DFT results

## Sn4Cu3Ag9 [Pm, #6], Pb_{Sn} center (site 4 of 4), substituted fraction x = 1/8
PET-OMAD-S (machine-learned potential) results
substitution energy: 0.55 eV

## RhIr3Sr2 [R-3m, #166], Na_{Sr} center, substituted fraction x = 1/8
PET-OMat-S (machine-learned potential) results
substitution energy: 1.29 eV

## Ni6Ga8Al [R-3], Ge substituting for Ga (6-fold site), 1 in 16
HSE06 results
substitution energy: 0.38 eV

## SiP2O7 [P2_1/c, #14], In_{Si} center, substituted fraction x = 1/4
HSE06 results
remark: doubtful: it includes the strain energy of another functional's geometry
substitution energy: 6.25 eV

## MnVNbSe4 [P1, #1], Te_{Se} center (next to 1 Mn, 1 Nb and 2 V), substituted fraction x = 1/16
PET-OMat-S (machine-learned potential) results
substitution energy: 0.89 eV

## Ni2Si [P-62m], As substituting for Si (11-fold site), 1 in 9
PBEsol results
substitution energy: 0.99 eV

## cubic InAs [F-43m, #216], Cl_{As} center, substituted fraction x = 1/16
TM results
remark: doubtful: it includes the strain energy of another functional's geometry
substitution energy: 0.83 eV

## In6Pd5 [C2/m, #12], Au_{Pd} center (site 3 of 3), substituted fraction x = 1/15
SevenNet-0 (machine-learned potential) results
substitution energy: 0.90 eV

## SrLaGa2 [P-1], Ge substituting for Ga (8-fold site), 1 in 16
PET-MAD-S 1.6 (machine-learned potential) results
substitution energy: -0.46 eV

## RaPdO3 [P63mc], Ag substituting for Pd, 1 in 6
HSE06 results
remark: doubtful: it includes the strain energy of another functional's geometry
substitution energy: 3.55 eV

## GaPtV6 [Pm-3, #200], Al_{Ga} center, substituted fraction x = 1/4
HSE06 results
substitution energy: 0.09 eV

## Heusler Co2MnSi, Ag_{Si} center, substituted fraction x = 1/8
r2SCAN results
substitution energy: 4.02 eV

## Ba5Bi2OTe [P4/mmm], P substituting for Te, 1 in 4
HSE06 results
remark: doubtful: it includes the strain energy of another functional's geometry
substitution energy: 2.35 eV

## PbMgKCs [Ama2, #40], Na_{K} center, substituted fraction x = 1/8
r2SCAN+SOC results
remark: doubtful: it includes the strain energy of another functional's geometry
substitution energy: 0.31 eV

## Cs2PbTe2 [C2/c], P substituting for Te, 1 in 12
r2SCAN results
substitution energy: 2.15 eV

## VTi2CN2 [I4mm, #107], P_{C} center, substituted fraction x = 1/5
MACE-MPA-0 (machine-learned potential) results
substitution energy: 1.23 eV

## Ga7P6As [R3m, #160], Zn_{Ga} center (site 6 of 7), substituted fraction x = 1/21
PBEsol results
remark: doubtful: it relaxed to a cell whose proportions differ from the given one's by over 8%
substitution energy: 0.76 eV

## Cr5MnRh6 [Cmmm], Fe substituting for Cr (site 3 of 3), 1 in 15
PBEsol results
remark: not the ground state; doubtful
substitution energy: -0.08 eV

## AgHg2BSe4 [I-4], Au substituting for Ag, 1 in 4
r2SCAN results
substitution energy: 0.57 eV

## hexagonal WSi2 [P6_222, #180], Co_{Si} center, substituted fraction x = 1/18
r2SCAN results
substitution energy: 0.39 eV

## c-TiS2, Ta_{Ti} center, substituted fraction x = 1/16
PBEsol results
substitution energy: 0.53 eV

## güggenite (Cu2MgO3), Al_{Mg} center, substituted fraction x = 1/8
PBEsol results
substitution energy: -0.98 eV

## ReTl2Br6 [C2/m, #12], Te_{Br} center (site 1 of 2), substituted fraction x = 1/24
r2SCAN+rVV10 results
remark: not the ground state
substitution energy: 1.98 eV

## SnMnNa2Se4 [I-4, #82], Ga_{Sn} center, substituted fraction x = 1/4
PBEsol results
substitution energy: -0.39 eV